* hydrogenated amorphous silicon nitride (SiN:H) with 20% H (modelled as Si44N62H26), reaction Si-H + HF → Si-F + H2 of one molecule with one Si-H bond, at one 1.49 Å bond picked for a low product, with the attacked Si bonded to 1 H and 3 N, and the leaving H to 1 Si: r2SCAN+rVV10 (remark: this method missed its lab check on reaction energies; the glass is a bond-switching model) Δ_rG at 25 °C and gas partial pressures of 1 bar each, with the by-product released as a gas -1.72 eV, Δ_rG at 400 °C and gas partial pressures of 1 bar each, with the by-product released as a gas -1.64 eV, Δ_rG at 900 °C and gas partial pressures of 1 bar each, with the by-product released as a gas -1.56 eV
* amorphous hydrogenated silicon carbonitride (a-SiCN:H) containing 39 at.% hydrogen (Si36N22C28H54 model), reaction Si-C + HF → Si-F + H-C of one molecule with one Si-C bond, scission of one 1.92 Å bond chosen for its low-lying transition state, with 2 N and 2 C around the attacked silicon and 1 H and 3 Si around the leaving carbon, whose other bonds lie 93°, 102° and 146° from it: r2SCAN+rVV10 (remark: this method missed its lab check on reaction energies; the glass is a bond-switching model) Δ_rG at 25 °C and gas partial pressures of 1 bar each -1.23 eV, Δ_rG at 400 °C and gas partial pressures of 1 bar each -0.65 eV, Δ_rG at 900 °C and gas partial pressures of 1 bar each 0.11 eV
* amorphous SiO2 network averaging 1/6 OH group per Si atom (model stoichiometry Si36O75H6), reaction Si-OH + HF → Si-F + H2O of one molecule with one Si-OH bond, single site chosen for a low-energy product: bond length 1.6 Å, Si under attack bound to 4 O, departing O bound to 1 H and 1 Si with a bond angle of 118°: r2SCAN+rVV10 (remark: this method missed its lab check on reaction energies; the glass is a bond-switching model) Δ_rG at 25 °C and gas partial pressures of 1 bar each, with the by-product released as a gas -0.41 eV, Δ_rG at 400 °C and gas partial pressures of 1 bar each, with the by-product released as a gas -0.46 eV, Δ_rG at 900 °C and gas partial pressures of 1 bar each, with the by-product released as a gas -0.50 eV
* glassy Si4O5N2, reaction Si-O + NH3 → Si-NH2 + H-O of one molecule with one Si-O bond, one site picked for a low-lying TS, d(Si–O) = 1.65 Å, ∠Si–O–Si = 91°, attacked Si bound to 2 O + 2 N, leaving O to 2 Si: r2SCAN+rVV10 (remark: this method missed its lab check on reaction energies; a learned potential made the glass) Δ_rG at 25 °C and gas partial pressures of 1 bar each 0.12 eV, Δ_rG at 400 °C and gas partial pressures of 1 bar each 0.75 eV, Δ_rG at 900 °C and gas partial pressures of 1 bar each 1.53 eV
* amorphous phosphosilicate with a 1:8 phosphorus-to-silicon atom ratio (represented by Si32P4O74), reaction P=O + HF → P(F)-OH of one molecule with one P=O bond, at one 1.45 Å bond picked for a low product, with the attacked P bonded to 4 O, and the double bond's O to 1 P: r2SCAN+rVV10 (remark: this method missed its lab check on reaction energies; the glass is a bond-switching model) Δ_rG at 25 °C and gas partial pressures of 1 bar each 0.07 eV, Δ_rG at 400 °C and gas partial pressures of 1 bar each 0.66 eV, Δ_rG at 900 °C and gas partial pressures of 1 bar each 1.42 eV
* Si42C10O64 model of amorphous silicon oxycarbide containing 9 at.% carbon and no hydrogen, reaction Si-O + NH3 → Si-NH2 + H-O of one molecule with one Si-O bond, one bond chosen as representative, 1.61 Å long, coordination 4 O at the attacked Si and 2 Si at the leaving O, angle at that O 122°: r2SCAN+rVV10 (remark: this method missed its lab check on reaction energies; the glass is a bond-switching model; other bonds change too) Δ_rG at 25 °C and gas partial pressures of 1 bar each 1.49 eV, Δ_rG at 400 °C and gas partial pressures of 1 bar each 2.10 eV, Δ_rG at 900 °C and gas partial pressures of 1 bar each 2.86 eV
* glassy LaAlO3, reaction La-O + HF → La-F + H-O of one molecule with one La-O bond, for cleavage of one typical La–O bond of length 2.5 Å, La center bound to 8 O, departing O bound to 1 Al and 3 La, angles at O of 92°, 98° and 104° to the bond: r2SCAN+rVV10 (remark: this method missed its lab check on reaction energies; a learned potential made the glass; other bonds change too; the search is unsure in glasses with a metal; the molecule falls apart with no barrier) Δ_rG at 25 °C and gas partial pressures of 1 bar each -0.64 eV, Δ_rG at 400 °C and gas partial pressures of 1 bar each -0.08 eV, Δ_rG at 900 °C and gas partial pressures of 1 bar each 0.64 eV
* amorphous SiBCN with 8% H (modelled as Si28B24N54C8H10), reaction B-N + H2O → B-OH + H-N of one molecule with one B-N bond, at one 1.44 Å bond picked for a low product, with the attacked B bonded to 2 N and 1 C, and the leaving N to 1 H and 2 B at angles of 104° and 114° to the bond: r2SCAN+rVV10 (remark: this method missed its lab check on reaction energies; the glass is a bond-switching model; this glass's gap and easiest reactions may be those of defects) Δ_rG at 25 °C and gas partial pressures of 1 bar each -1.78 eV, Δ_rG at 400 °C and gas partial pressures of 1 bar each -1.19 eV, Δ_rG at 900 °C and gas partial pressures of 1 bar each -0.44 eV
* glassy Al2SiO5, reaction Al-O + H2O → Al-OH + H-O of one molecule with one Al-O bond, one typical site: 1.87 Å bond, attacked Al with 5 O neighbors, leaving O with 4 Al neighbors, angles to the bond 84°, 123° and 138°: r2SCAN+rVV10 (remark: this method missed its lab check on reaction energies; a learned potential made the glass; other bonds change too; the search is unsure in glasses with a metal) Δ_rG at 25 °C and gas partial pressures of 1 bar each 1.21 eV, Δ_rG at 400 °C and gas partial pressures of 1 bar each 1.88 eV, Δ_rG at 900 °C and gas partial pressures of 1 bar each 2.75 eV
* amorphous SiC:H with a hydrogen content of 42 at.% (simulation cell Si40C44H60), reaction Si-Si + H2 → Si-H + H-Si of one molecule with one Si-Si bond, at one 2.29 Å bond picked for a low transition state, with the attacked Si bonded to 2 C and 2 Si, and the leaving Si to 1 H, 2 C and 1 Si at angles of 94°, 107° and 116° to the bond: r2SCAN+rVV10 (remark: this method missed its lab check on reaction energies; the glass is a bond-switching model; other bonds change too) Δ_rG at 25 °C and gas partial pressures of 1 bar each 0.53 eV, Δ_rG at 400 °C and gas partial pressures of 1 bar each 1.02 eV, Δ_rG at 900 °C and gas partial pressures of 1 bar each 1.68 eV
* a-SiOₓ (x = 1.5, Si44O66 model), reaction Si-Si + NH3 → Si-NH2 + H-Si of one molecule with one Si-Si bond, attack at Si bearing 2 O and 2 Si, leaving Si bearing 2 O and 2 Si at 101°, 105° and 125° to the reacting bond, one 2.42 Å bond chosen for low transition-state energy: r2SCAN+rVV10 (remark: this method missed its lab check on reaction energies; the glass is a bond-switching model) Δ_rG at 25 °C and gas partial pressures of 1 bar each 0.14 eV, Δ_rG at 400 °C and gas partial pressures of 1 bar each 0.78 eV, Δ_rG at 900 °C and gas partial pressures of 1 bar each 1.57 eV
* organosilicate glass (SiCOH) with 25% of its bridges as Si-CH2-Si (Si32C16O48H32 model), reaction Si-C + H2 → Si-H + H-C of one molecule with one Si-C bond, scission of one 1.88 Å bond chosen for its low-lying transition state, with 1 O and 3 C around the attacked silicon and 2 H and 2 Si around the leaving carbon, whose other bonds lie 107°, 108° and 117° from it: r2SCAN+rVV10 (remark: this method missed its lab check on reaction energies; the glass is a bond-switching model) Δ_rG at 25 °C and gas partial pressures of 1 bar each 0.89 eV, Δ_rG at 400 °C and gas partial pressures of 1 bar each 1.37 eV, Δ_rG at 900 °C and gas partial pressures of 1 bar each 2.02 eV
* SiN:H (Si-rich, amorphous, H content 13 at.%, model Si52N56H16), reaction Si-N + HF → Si-F + H-N of one molecule with one Si-N bond, for one typical Si–N bond of length 1.75 Å, Si bound to 1 H and 3 N, departing N bound to 3 Si, Si–N–Si angles of 108° and 125° to this bond: r2SCAN+rVV10 (remark: this method missed its lab check on reaction energies; the glass is a bond-switching model; the attacked bond doesn't fully break) Δ_rG at 25 °C and gas partial pressures of 1 bar each 0.80 eV, Δ_rG at 400 °C and gas partial pressures of 1 bar each 1.39 eV, Δ_rG at 900 °C and gas partial pressures of 1 bar each 2.17 eV
* amorphous Si36F8O68 representing fluorosilicate glass (SiOF) with 7 at.% F, reaction Si-O + HCl → Si-Cl + H-O of one molecule with one Si-O bond, at one 1.59 Å bond picked as typical, with the attacked Si bonded to 1 F and 3 O, and the leaving O to 2 Si at an angle of 153° to the bond: r2SCAN+rVV10 (remark: this method missed its lab check on reaction energies; the glass is a bond-switching model; the attacked bond doesn't fully break) Δ_rG at 25 °C and gas partial pressures of 1 bar each 1.67 eV, Δ_rG at 400 °C and gas partial pressures of 1 bar each 2.25 eV, Δ_rG at 900 °C and gas partial pressures of 1 bar each 2.99 eV
* porous organosilicate glass (SiCOH) with two methyl groups to three Si (modelled as Si27C18O45H54), reaction Si-O + H2O → Si-OH + H-O of one molecule with one Si-O bond, at one 1.63 Å bond picked as typical, with the attacked Si bonded to 3 O and 1 C, and the leaving O to 2 Si at an angle of 133° to the bond: r2SCAN+rVV10 (remark: this method missed its lab check on reaction energies; the glass is a bond-switching model) Δ_rG at 25 °C and gas partial pressures of 1 bar each 0.52 eV, Δ_rG at 400 °C and gas partial pressures of 1 bar each 1.14 eV, Δ_rG at 900 °C and gas partial pressures of 1 bar each 1.91 eV
* amorphous SiO2, reaction Si-O + HF → Si-F + H-O of one molecule with one Si-O bond, at one 1.62 Å bond picked for a low transition state, with the attacked Si bonded to 4 O, and the leaving O to 2 Si at an angle of 128° to the bond: r2SCAN+rVV10 (remark: this method missed its lab check on reaction energies; a learned potential made the glass) Δ_rG at 25 °C and gas partial pressures of 1 bar each 0.18 eV, Δ_rG at 400 °C and gas partial pressures of 1 bar each 0.74 eV, Δ_rG at 900 °C and gas partial pressures of 1 bar each 1.45 eV
* glassy HfAl2O5, reaction Hf-O + HF → Hf-F + H-O of one molecule with one Hf-O bond, at one 2.12 Å bond chosen for a low-lying TS, where the attacked Hf has 6 O neighbors and the leaving O has 2 Al and 1 Hf, at 100° and 106° to the bond: r2SCAN+rVV10 (remark: this method missed its lab check on reaction energies; a learned potential made the glass; the search is unsure in glasses with a metal; the molecule falls apart with no barrier; the attacked bond doesn't fully break) Δ_rG at 25 °C and gas partial pressures of 1 bar each -0.16 eV, Δ_rG at 400 °C and gas partial pressures of 1 bar each 0.42 eV, Δ_rG at 900 °C and gas partial pressures of 1 bar each 1.17 eV
* glassy Al2O3, reaction Al-O + HBr → Al-Br + H-O of one molecule with one Al-O bond, one typical site: 1.91 Å bond, attacked Al with 5 O neighbors, leaving O with 4 Al neighbors, angles to the bond 91°, 92° and 156°: r2SCAN+rVV10 (remark: this method missed its lab check on reaction energies; a learned potential made the glass; other bonds change too; the search is unsure in glasses with a metal; the molecule falls apart with no barrier; the attacked bond doesn't fully break) Δ_rG at 25 °C and gas partial pressures of 1 bar each 3.67 eV, Δ_rG at 400 °C and gas partial pressures of 1 bar each 4.30 eV, Δ_rG at 900 °C and gas partial pressures of 1 bar each 5.11 eV
* glassy Si2N2O, reaction Si-N + H2O → Si-OH + H-N of one molecule with one Si-N bond, representative scissile bond of 1.75 Å, attacked Si center 4-fold coordinated by N, departing N 3-fold by Si, angled 109° and 121° from that bond: r2SCAN+rVV10 (remark: this method missed its lab check on reaction energies; a learned potential made the glass; the attacked bond doesn't fully break) Δ_rG at 25 °C and gas partial pressures of 1 bar each 1.70 eV, Δ_rG at 400 °C and gas partial pressures of 1 bar each 2.34 eV, Δ_rG at 900 °C and gas partial pressures of 1 bar each 3.16 eV
* BPSG (Si28B6P4O75 model, Si:B:P = 14:3:2), reaction P-O + HF → P-F + H-O of one molecule with one P-O bond, one typical site, d(P–O) = 1.57 Å, ∠P–O–Si = 134°, attacked P coordination 4 O, leaving O coordination 1 P + 1 Si: r2SCAN+rVV10 (remark: this method missed its lab check on reaction energies; the glass is a bond-switching model) Δ_rG at 25 °C and gas partial pressures of 1 bar each 0.25 eV, Δ_rG at 400 °C and gas partial pressures of 1 bar each 0.80 eV, Δ_rG at 900 °C and gas partial pressures of 1 bar each 1.52 eV
* SiOCN glass (H atomic fraction 11%, model stoichiometry Si40O40N18C10H14), reaction Si-C + H2O → Si-OH + H-C of one molecule with one Si-C bond, at one 1.88 Å bond picked as typical, with the attacked Si bonded to 2 O, 1 N and 1 C, and the leaving C to 4 Si at angles of 105°, 111° and 122° to the bond: r2SCAN+rVV10 (remark: this method missed its lab check on reaction energies; the glass is a bond-switching model; other bonds change too) Δ_rG at 25 °C and gas partial pressures of 1 bar each 0.38 eV, Δ_rG at 400 °C and gas partial pressures of 1 bar each 1.05 eV, Δ_rG at 900 °C and gas partial pressures of 1 bar each 1.92 eV
* amorphous hydrogenated silicon carbonitride (a-SiCN:H) containing 21 at.% hydrogen (Si46N32C26H28 model), reaction Si-N + H2O → Si-OH + H-N of one molecule with one Si-N bond, one representative scissile bond of 1.81 Å making angles of 113° and 121° at N, first shells: 3 N and 1 C around the attacked Si, 3 Si around the leaving N: r2SCAN+rVV10 (remark: this method missed its lab check on reaction energies; the glass is a bond-switching model; other bonds change too; this glass's gap and easiest reactions may be those of defects) Δ_rG at 25 °C and gas partial pressures of 1 bar each 1.60 eV, Δ_rG at 400 °C and gas partial pressures of 1 bar each 2.26 eV, Δ_rG at 900 °C and gas partial pressures of 1 bar each 3.09 eV
* amorphous AlN, reaction Al-N + HF → Al-F + H-N of one molecule with one Al-N bond, at one 1.99 Å bond picked as typical, with the attacked Al bonded to 4 N, and the leaving N to 4 Al at angles of 102°, 103° and 126° to the bond: r2SCAN+rVV10 (remark: this method missed its lab check on reaction energies; a learned potential made the glass; other bonds change too; the search is unsure in glasses with a metal; the molecule falls apart with no barrier) Δ_rG at 25 °C and gas partial pressures of 1 bar each 0.03 eV, Δ_rG at 400 °C and gas partial pressures of 1 bar each 0.65 eV, Δ_rG at 900 °C and gas partial pressures of 1 bar each 1.46 eV
* glassy MgAl2O4, reaction Mg-O + H2O → Mg-OH + H-O of one molecule with one Mg-O bond, at one 1.97 Å bond chosen for a low-lying TS, where the attacked Mg has 5 O neighbors and the leaving O has 1 Al and 2 Mg, at 94° and 137° to the bond: r2SCAN+rVV10 (remark: this method missed its lab check on reaction energies; a learned potential made the glass; other bonds change too; the search is unsure in glasses with a metal; the molecule falls apart with no barrier; the attacked bond doesn't fully break) Δ_rG at 25 °C and gas partial pressures of 1 bar each -0.05 eV, Δ_rG at 400 °C and gas partial pressures of 1 bar each 0.59 eV, Δ_rG at 900 °C and gas partial pressures of 1 bar each 1.40 eV
* low-k organosilicate glass (SiCOH) with a 1:3 CH3:Si ratio (Si30C10O55H30 supercell), reaction Si-CH3 + HF → Si-F + CH4 of one molecule with one Si-CH3 bond, scission of one 1.83 Å bond chosen for its low-lying transition state, with 3 O and 1 C around the attacked silicon and 3 H and 1 Si around the leaving carbon, whose other bonds lie 109°, 111° and 113° from it: r2SCAN+rVV10 (remark: this method missed its lab check on reaction energies; the glass is a bond-switching model) Δ_rG at 25 °C and gas partial pressures of 1 bar each, with the by-product released as a gas -1.45 eV, Δ_rG at 400 °C and gas partial pressures of 1 bar each, with the by-product released as a gas -1.41 eV, Δ_rG at 900 °C and gas partial pressures of 1 bar each, with the by-product released as a gas -1.32 eV